Calculated properties

With DFT-LDA, we obtain for the (100) surface of UCoP2 (space group P4/nmm) (5.5 Å film) a mean density of states in a window of roughly ±0.2 eV centred on EF of 1.871 states/eV per atom, a spin polarization around the Fermi energy of 59.09 % and a highest spin magnetic moment among all atomic sites of 1.744 μB.
Calculations on a (1 1 0)-oriented surface of CrW (space group Pm3̄m) (6.4 Å film) with DFT-LDA yield a mean density of states in a window of roughly ±0.2 eV centred on EF of 1.158 states/eV per atom.
With DFT (r2SCAN), we obtain for a (0 1 0)-oriented surface of β-Bi₂Rh (12.8 Å film) a mean density of states in a window of roughly ±0.2 eV centred on EF of 0.430 states/eV per atom.
Calculations on the (110) surface of Pt5Al (space group P4/mmm) (5.9 Å film) with DFT (PBEsol) yield a mean density of states in a window of roughly ±0.2 eV centred on EF of 1.131 states/eV per atom.
Calculations on a (1 0 0)-oriented surface of Ag₃Sn (space group I4/mmm) (4.2 Å film) with r2SCAN+D3(BJ)-ATM (remark: doubtful: the k-mesh, or the interpolation on it, may be too coarse) yield a mean density of states in a window of roughly ±0.2 eV centred on EF of 0.458 states/eV per atom.
With hybrid DFT (HSE06), we obtain for a thin (110)-oriented layer of HfInNiPt (about 9 Å thick, with Cd for the outermost In) a mean density of states in a window of roughly ±0.2 eV centred on EF of 0.384 states/eV per atom.
Calculations on a (112̄0)-oriented surface of AuGeHf₄N₂ (space group P6̄m2) (8.0 Å film) with HSEsol yield a mean density of states in a window of roughly ±0.2 eV centred on EF of 0.380 states/eV per atom.
With HISS, we obtain for a (1 0 1)-oriented surface of AgTi₂ (space group I4/mmm) (14.1 Å film) a mean density of states in a window of roughly ±0.2 eV centred on EF of 0.462 states/eV per atom.
Calculations on a (1 1 0)-oriented surface of Al₂CuNi (space group Fm3̄m) (10.3 Å film) with DFT (PBEsol) yield a mean density of states in a window of roughly ±0.2 eV centred on EF of 0.366 states/eV per atom.
Calculations on Nb₂PdS₂Se₄ (space group C2/m) with optB88-vdW yield a mean density of states in a window of roughly ±0.2 eV centred on EF of 0.193 states/eV per atom.
Calculations on a (1 0 0)-oriented surface of C₄TaZr₄ (space group I4/m) (3.6 Å film) with DFT (PBEsol) yield a mean density of states in a window of roughly ±0.2 eV centred on EF of 0.963 states/eV per atom.
Calculations on GeRuSc₂Si (space group C2/m) with hybrid DFT (HSE06) yield a mean density of states in a window of roughly ±0.2 eV centred on EF of 0.362 states/eV per atom.
Calculations on a (101̄1)-oriented surface of RhRu₂ (space group P3̄m1) (9.2 Å film) with DFT-LDA yield a mean density of states in a window of roughly ±0.2 eV centred on EF of 1.407 states/eV per atom.
Calculations on a (1 0 1)-oriented surface of Pt₄Sn (space group I4/m) (10.2 Å film) with vdW-DF2 yield a mean density of states in a window of roughly ±0.2 eV centred on EF of 0.888 states/eV per atom.
Calculations on the (11-20) surface of YZrPSe (space group R3m) (7.5 Å film) with DFT (r2SCAN) yield a mean density of states in a window of roughly ±0.2 eV centred on EF of 0.530 states/eV per atom.
Calculations on a (1 1 0)-oriented surface of Fe₂MnNi₂Pt (space group P4mm) (7.4 Å film) with HISS (remark: not the ground state; doubtful: the cells may be in different spin or electronic states, so their differences needn't come from the stated change) yield a mean density of states in a window of roughly ±0.2 eV centred on EF of 0.199 states/eV per atom, a spin polarization around the Fermi energy of 2.90 % and a highest spin magnetic moment among all atomic sites of 4.450 μB.
With DFT (r2SCAN), we obtain for a (112̄0)-oriented surface of AgCu₂In₂Ni (space group P3m1) (8.8 Å film) a mean density of states in a window of roughly ±0.2 eV centred on EF of 0.416 states/eV per atom.
Calculations on a thin (100)-oriented layer of AlAu₂Ca₂ (about 15 Å thick (on the ordered crystal's own axes), with Ag for the outermost Au) with hybrid DFT (HSE06) yield a mean density of states in a window of roughly ±0.2 eV centred on EF of 0.429 states/eV per atom.
Calculations on the (11-20) surface of BaPd2Ge (space group R-3m) (13.1 Å film) with DFT (r2SCAN) yield a mean density of states in a window of roughly ±0.2 eV centred on EF of 0.534 states/eV per atom.
With DFT (PBEsol), we obtain for a (1 0 0)-oriented surface of CrB-type GaSc (4.0 Å film) a mean density of states in a window of roughly ±0.2 eV centred on EF of 1.499 states/eV per atom.
With DFT (PBEsol), we obtain for CoFe₃Ni (space group R3m) (remark: not the ground state) a mean density of states in a window of roughly ±0.2 eV centred on EF of 1.436 states/eV per atom, a spin polarization around the Fermi energy of 5.47 %, a shear modulus (VRH average) of 58.07 GPa, a Hill-averaged Young's modulus of 153.3 GPa, a stiffness matrix element C11 of 246.0 GPa and a stiffness matrix element C12 of 79.91 GPa.
With BEEF-vdW, we obtain for MoTa₃ (space group Imma) a mean density of states in a window of roughly ±0.2 eV centred on EF of 1.033 states/eV per atom.
Calculations on AlMnRuTi (space group F4̄3m) with DFT (r2SCAN) yield a mean density of states in a window of roughly ±0.2 eV centred on EF of 0.921 states/eV per atom, a mean Fermi velocity ⟨vF⟩ of 1.895 10⁵ m/s, a spin polarization around the Fermi energy of -86.18 % and a highest spin magnetic moment among all atomic sites of 2.579 μB.
With DFT-LDA, we obtain for a (1 1 0)-oriented surface of FeIrTi₂ (space group Fm3̄m) (8.5 Å film) a mean density of states in a window of roughly ±0.2 eV centred on EF of 0.608 states/eV per atom and a highest spin magnetic moment among all atomic sites of 0.000 μB.